[HSE06 hybrid DFT] Sr2Bi2O2S3 (space group #12) (remark: with a line 88% as strong at 542 cm⁻¹): position of the strongest IR peak (HSE06) = 55 cm-1